First-principles data

Ba₂OI₂ (Ibam) | HSE06@PBE | calculated energy band gap: 4.30 eV
K2NaNb3S9 (P3m1) | PBE | volume per atom: 24.0 Å3/atom
Nb₂CSi (Pmmn) | PET-OMAD-S (machine-learned potential) | formation enthalpy: -0.42 eV/atom
In₄P₃As (Cm), under biaxial strain of +0.5% in the (001) plane | GFN1-xTB (tight binding) | strain energy: 0.363 meV per atom | average in-plane normal stress (+ tensile, − compressive): 0.428 GPa